Computed values

K$_{2}$TeClF$_{5}$ in P2$_{1}$/c, no. 14
functional: r²SCAN shifted to the HSE06 gap
E$_{onset}$ (direct absorption, α = 1/μm): 6.09 eV
calculated absorption onset relative to the band gap: 0.00 eV
E$_{onset}$ (direct absorption, α = 10/μm): 6.30 eV
α at 589 nm (direct transitions only): 0.00 per μm
limiting efficiency of a 0.5-micrometre-thick solar cell based on the direct absorption spectrum: 0.0 %

TiRhPdSe$_{4}$ in Cm, no. 8
functional: r²SCAN
occupation n_4d per Pd atom: 9.1
normalized first moment of the occupied Pd 4d projected density of states about E$_{F}$: -2.83 eV
occupation n_4d per Rh atom: 8.0
normalized first moment of the occupied Rh 4d projected density of states about E$_{F}$: -3.04 eV
occupation n_3d per Ti atom: 2.8
normalized first moment of the occupied Ti 3d projected density of states about E$_{F}$: -2.74 eV

Al$_{3}$FeTi$_{3}$Si$_{2}$ in P$\bar{6}$2m, no. 189
functional: r²SCAN
shear modulus G: 81.2 GPa
E: 202 GPa
Poisson ratio (ν): 0.25
ρ$_{calc}$: 4.22 g/cm^3
bulk modulus (K): 132 GPa
elastic anisotropy (universal index): 0.30

Pb2SnO4 in P42/mbc
functional: r²SCAN
Pugh ratio (K/G): 3.85
longitudinal wave velocity: 3.11 km/s
transverse wave speed c$_{T}$: 1.37 km/s
mean sound speed: 1.54 km/s
θ$_{D}$: 177 K
glass limit of κ$_{lat}$: 0.48 W m-1 K-1